Formula & Space group & Functional & Formation energy [eV/atom] \\
\hline
As1 Cs2 Ga1 S1 & C2/m, monoclinic & HSE06+D3 & -0.94 \\